Calculated properties

We ran MACE-MPA-0 (machine-learned potential) on calcium palladium oxide (CaPd₄O₈) (R3̄m) (+1.5% equibiaxial strain in (0001)) and found that its E_strain is 4.934 meV/atom and its half-trace of the in-plane stress tensor (compression negative) is 3.654 GPa.